Simulation summary

gas-phase reaction InH2(SiH3) → InH(SiH3) + H; PBE0-D3(BJ); In-H distance to the leaving ligand in the reactant 1.731 Å; total Wiberg-Mayer bond order to the leaving ligand 0.93; relaxed force constant of the bond that breaks 184 N/m; Bader charge on the leaving ligand in the reactant -0.37 e; electronic dissociation energy to unrelaxed fragments 295 kJ/mol